According to DFT (r2SCAN), interstitial germanium in TaNi$_{6}$Al (P6$_{3}$/mmc) has a ΔV on adding one Ge atom of 22.9 Å³ and a total magnetic moment of the cell with one extra Ge atom relative to the pristine cell of 0.00 Bohr magnetons.